Calculated properties

crystal & case & functional & result \\
\hline
α-cristobalite SiO$_2$(101) surface with a coverage of 4.9 Cl/nm² & etch step (*O)3SiCl + HF(g) + HF(g) → (*O)2SiClF + *OH + HF(g) (HF breaking the Si-O back bond, with a second HF as the proton's relay), lateral cell size: 1.63 nm² & r2SCAN+rVV10 & Si–F distance of the newly created bond at the product geometry 1.59 angstrom; O–H distance of the newly created bond at the product geometry 0.96 angstrom \\
H/Si(110) at a coverage of one H on every top-layer Si atom & etch step (*Si)(*SiH)2Si• + CF4(g) → (*Si)(*SiH)2SiF + CF3(g) (the dangling bond taking F from CF4), lateral cell size: 1.25 nm² & r2SCAN+rVV10 & Si–F distance of the newly created bond at the product geometry 1.62 angstrom \\